Calculations on hexagonal ordered W₀.₈₇₅Mo₀.₁₂₅Se₂ (P-6m2, hexagonal) with r2SCAN+rVV10 yield a formation enthalpy of -0.62 eV atom⁻¹. Calculations on monoclinic La₁₆Mo₇O₄₄(SeO₄) (Cm, monoclinic) with HSE06 yield a net magnetic moment μ of 0.00 Bohr magnetons per atom. With vdW-DF3-opt2, we obtain for rhombohedral ScHO (R-3m, rhombohedral) a theoretical density of 3.43 g cm⁻³ and an E_hull (compound itself excluded from the hull) of 51 meV/atom. With r2SCAN, we obtain for ullmannite-type BiIrSe (temperature: 300) a r2SCAN Boltzmann-transport lattice thermal conductivity κ_l along the best-conducting direction at room temperature of 11.82 W/mK, a directionally averaged lattice thermal conductivity κ_l at room temperature for a monoisotopic composition (Peierls–Boltzmann equation, r2SCAN) of 11.89 W/mK, a four-phonon (4ph) share of scattering among the phonons responsible for heat transport at room temperature from the Peierls–Boltzmann equation in r2SCAN of 3.0 %, a κ-weighted median phonon MFP (r2SCAN, BTE, 300 K) of 124.5 nm, a lattice thermal conductivity along the a axis at room temperature from the Boltzmann transport equation with r2SCAN of 11.82 W/mK and a b-axis lattice thermal conductivity at room temperature from the Boltzmann transport equation with r2SCAN of 11.82 W/mK.